Calculated properties

Compound	Space group	Case	Theory	Remark	Result
alpha-Al2O3	R-3c	Cu on Al's site, net spin 2 μB at charge 0 and 1 μB at charge -1	DFT-HSE06	-	configuration coordinate displacement ΔQ for the 0/-1 transition 1.41 amu^½ Å; ΔR_max between charge states 0 and -1 0.11 Å
monoclinic HfO2	P21/c, monoclinic	Sc at the Hf position neighboring a Cu interstitial defect (Sc_Hf–Cu_i), charge -1, spin 1/2, about C1 symmetry, nucleus: Sc with 7 O at 2.11 to 2.31 Å and 1 Cu at 2.58 Å, part of the defect, 2.58 Å from the atom with the most spin	r²SCAN on HSE06 geometries	this charge is never the stable one	Voronoi spin population of the atom 0.007 electrons
Cl-covered GaN(10-10) at a coverage of 4.1 Cl atoms/nm², starting from the clean surface	-	0.99 nm² cell	r²SCAN+rVV10	-	broken backbonds per supercell 0
O_i defect in amorphous Ga-Zn oxide, cation ratio Ga:Zn = 1:2	-	at a site where it rests at charge 0 as a peroxide ion, with O bonded to Zn at 1.97 Å, Ga at 2.21 Å, Zn at 2.24 Å, and O bonded to Zn at 1.93 Å, Zn at 2.00 Å	HSE06 (relaxed in HSE06)	a learned potential made the glass; not checked against measurements, and a related check on crystals missed; one site in one model; includes a lasting rearrangement of the glass	transition level (0/2-) above Ev 1.25 eV
gas-phase reaction Hf(CF3)(OMe)3 → Hf(OMe)3 + CF3	-	-	a collision-limit estimate on PBE0-D3(BJ)	not checked against measurements	common logarithm of an upper bound on the high-pressure-limit rate constant in s⁻¹ at 200 °C -14.8; common logarithm of an upper bound on the high-pressure-limit rate constant in s⁻¹ at 300 °C -8.7; common logarithm of an upper bound on the high-pressure-limit rate constant in s⁻¹ at 400 °C -4.5
C-type Sc2O3	-	Zr at the Sc position (ZrSc), on the Sc site with 6 O neighbours at a mean 2.12 Å, net spin 0 μB at charge +1 and 1 μB at charge 0	DD-r²SCAN + one-dimensional multiphonon theory with HSE06 coupling	one charge is never the lowest (negative U); from an extrapolated curve; other routes probably dominate; such values missed their lab check badly, and real capture can be far faster	electron capture cross-section σn at 300 K via direct multiphonon emission, defect charge q = +1 before capture 3.8e-14 cm²
the aqueous cleavage of the Si-N bond of Si(OSiH3)(NH2)2-NHSiH3 (a cluster model of silicon oxynitride) by H2PO4⁻	-	3 further explicit waters, etchant at 1 mol/L, associative path	ωB97M-V/SMD//B3LYP-D4	this method missed its lab check	relative Gibbs energy of the post-reaction complex (25 °C, separated reactants as zero) -24.9 kJ mol⁻¹
2H-MoS2	-	F at the S position neighboring P at the S position (FS–PS), 2H polytype, at the measured lattice, charge 0, atom: Mo with 1 F at 2.23 Å, 4 S at 2.37 to 2.40 Å and 1 P at 2.41 Å, 2.2 Å from the defect	HSE06 ΔSCF on r²SCAN geometries	such values missed their lab check, which had only other elements	Mo 3d core-electron binding energy shift (ΔCEBE) relative to the pristine lattice -0.04 eV
gas-phase ion-pair formation e⁻ + W(NMe2) → W⁻ + NMe2⁺ (rearranged) + e⁻	-	-	B2GP-PLYP-D3(BJ)//ωB97X-D3(BJ)	not checked against measurements	thermodynamic threshold (T = 0 K) 8.49 eV
uncovered (111) face of gold	-	band of the rock of CH3 bonded to N (the 3rd highest in wavenumber of 4 such; one mode per cell) at the reacting site after the step SiMe3(NMe2) → SiMe3* + NMe2*, 1.2 nm² cell	DFT-PBEsol	such values missed their lab check in r2SCAN+rVV10; the real surface's full reconstruction is left out; the product may have lower forms	harmonic normal-mode frequency 1039 1/cm
ZnMgO2	Pmc21, orthorhombic	W at the Mg position (WMg), an ordered alloy	DFT-r2SCAN	the spin is unsure	unpaired electron number in the q = +4 state 0.0; unpaired electron number in the q = +3 state 1; unpaired electron number in the q = +2 state 2; unpaired electron number in the q = +1 state 3; W local moment for q = +3 (PAW sphere) 0.80 μ_B; W local moment for q = +2 (PAW sphere) 1.67 μ_B
zinc-blende BN	-	Ni at the B position (NiB), net spin 2 μB at charge +1 and 3 μB at charge 0	DD-r²SCAN	-	configuration coordinate displacement ΔQ for the +1/0 transition 0.47 amu^½ Å; ΔR_max between charge states +1 and 0 0.04 Å
Hf(MeCp) adsorbed on Si-terminated HfSi(210) (axes b < c < a)	-	-	RPBE//rev-vdW-DF2	the same calculation in rev-vdW-DF2 missed its lab check	formation energy referenced to solid Hf and gas-phase CH4 and H2 6.41 eV
AlAu	P21/m, monoclinic	C interstitial defect neighboring an Al vacancy (C_i–V_Al), vacancy on the 2e Al site whose nearest neighbor is Au at 2.59 Å, cell with β = 92°	DFT-r2SCAN	may depend on the cell's size; only metastable, as the same atoms are lower as a pair	relaxation volume in a 240-site supercell 2.7 Å³; distance from the point-defect atom to the closest aluminum atom 1.96 Å; C–vacancy-centre distance 2.07 Å; Bader net charge of the carbon atom forming the defect -1.96 e
amorphous multicomponent oxide with In, Ga and Zn cations in a mole ratio of 4:1:1	-	In atom (bonded to 4 O; to 6 O without the defect; 2.71 Å from the defect) at an O vacancy holding one H (charge -1; as H on metal; the missing O was bonded to 4 In; nearest metals In at 1.6 Å, In at 2.0 Å, In at 2.3 Å, In at 2.7 Å and In at 3.8 Å)	LAK on r²SCAN geometries	such values missed their lab check, which had only other elements; a learned potential made the glass; it may ionize in a larger cell; metals trap two of the electrons, and in HSE06 such forms are almost never as stable as charge +1	¹¹⁵In quadrupole coupling C_Q (eQV_zz/h) -164 MHz
Si(110) covered with hydrogen except at the reacting site	-	band of the Si-H stretch of SiH bonded to three Si (the lower in wavenumber of 2 such; one mode per cell) at the reacting site after the step SiH3CH3(g) → SiH3* + CH3* (at two bonded surface atoms (bare Si and bare Si)), 1.3 nm² cell	DFT-PBEsol	the product may have lower forms	harmonic normal-mode frequency 2076 1/cm
amorphous SiO2 with a surface OH density of 4.1 nm⁻²	-	gain peak (mostly the rock of CH3 bonded to N) in the infrared difference spectrum (after less before, reacting groups only, field normal to the surface, 20 cm-1 line width) of the step O-H* + SiMe2(NMe2)2 → O-SiMe(NMe2)2* + CH4, 1.5 nm² cell	r²SCAN+rVV10	such values missed their lab check in r2SCAN+rVV10; one small patch, and a learned potential made the glass; the product may have lower forms	harmonic normal-mode frequency 1271 1/cm
hydroxylated rutile SnO2(110) with 4.7 terminal and 4.7 bridging OH groups per nm²	-	reaction O-SnCl3* + H2O → O-SnCl2(OH)* + HCl (co-reactant's ligand exchange; following O-H* + SnCl4 → O-SnCl3* + HCl; the grafted Sn is bonded to one O and one OH of the surface), 1.29 nm² cell	rev-vdW-DF2//r²SCAN+rVV10	r2SCAN+rVV10 missed its lab check on barriers; sensitive to the slab's thickness	ΔE‡ (from the adsorbed state) 1.02 eV; TS energy vs. separated reactants 0.39 eV; reverse barrier from the adsorbed products 0.19 eV; overall activation energy, largest rise from any state to a later one, with desorption included 1.14 eV
amorphous In-Ga-Zn oxide (In:Ga:Zn = 2:3:1)	-	Ga atom (bonded to 4 O; to 5 O without the defect; 3.99 Å from the defect) at an O vacancy (charge +2; the missing O was bonded to 1 In and 2 Ga; nearest metals Ga at 1.9 Å, Ga at 2.3 Å, In at 2.5 Å, In at 3.0 Å and Ga at 3.2 Å)	DFT-r2SCAN	such values missed their lab check; a learned potential made the glass	C_Q (e²qQ/h) of ⁷¹Ga -21.3 MHz; asymmetry parameter η of the electric field gradient tensor 0.74
amorphous multicomponent oxide with In, Ga and Zn cations in a mole ratio of 5:1:6	-	O atom (bonded to 1 In and 2 Zn; 3.95 Å from the defect) at an O vacancy holding two H (charge 0; as one H on metal and a hydroxyl; the missing O was bonded to 2 In and 1 Ga; nearest metals Ga at 1.9 Å, In at 2.3 Å, In at 2.5 Å, Zn at 3.2 Å and Zn at 3.8 Å)	HSE06 on r²SCAN geometries	such values missed their lab check; a learned potential made the glass; it may ionize in a larger cell; the sign means little, as η is near 1	¹⁷O C_Q -4.12 MHz
HfOF2 (amorphous)	-	reaction HfI2* + F* + HI(g) → HfI3* + HF(g) at a top Hf atom (originally bonded to 6 F), 1.39 nm² cell	ωB97M-V//r²SCAN+rVV10	not checked against measurements; a state may be metastable; one site of one small amorphous model	reaction energy of ligand uptake 0.60 eV
gas-phase protolysis Ir(cod)Cp + HI → Ir(cod)I + CpH	-	cod: 1,5-cyclooctadiene	transition-state theory with Eckart tunneling on ωB97M-V//ωB97X-D3(BJ)	this method missed its lab check on rates	log10 k_HPL at 100 °C (k in cm³/molecule/s) -25.6; log10 k_HPL at 200 °C (k in cm³/molecule/s) -23.2; log10 k_HPL at 300 °C (k in cm³/molecule/s) -21.6; log10 k_HPL at 400 °C (k in cm³/molecule/s) -20.5
SiCl(CH3)3 + GeH4 → SiHCl(CH3)2 + GeH3CH3 (gas-phase ligand exchange)	-	-	ωB97M-V//ωB97X-D3(BJ)	not checked against measurements	activation enthalpy at 298 K relative to the separated reactants on the singlet surface 314.3 kJ mol⁻¹
Al(N(CH3)2)3Cl(ad) → Al(N(CH3)2)3(ad) + Cl(ad) on Ni2Al3(10-11) (Al-terminated)	-	-	harmonic transition-state theory on optB88-vdW//rev-vdW-DF2	the same calculation in rev-vdW-DF2 missed its lab check on barriers	lg(k_fwd/s⁻¹) at 200 °C 5.2; lg(k_fwd/s⁻¹) at 300 °C 6.8; lg(k_fwd/s⁻¹) at 400 °C 7.9; log10 of the backward rate constant in site⁻¹ s⁻¹ at 300 °C and unit coverages 0.7